DFT results

Crystal	Symmetry	System	Theory	e²qQ/h of ²⁷Al [MHz]	Voronoi spin population of the atom [electrons]
alpha-alumina	R-3c, rhombohedral	Ge_Al–Zn_Al center, charge +1, spin 1/2, about C1 symmetry, nucleus: Al with 6 O at 1.85 to 1.95 Å, 1.86 Å from the atom with the most spin	DD-PBE0 on HSE06 geometries	-1.94	-0.004
wurtzite aluminum nitride	-	Fe_Al, charge +1, spin 2, about C3v symmetry, nucleus: Al with 4 N at 1.87 to 1.95 Å, 3.12 Å from the atom with the most spin, mean of 3 alike	r2SCAN on HSE06 geometries	6.05	0.009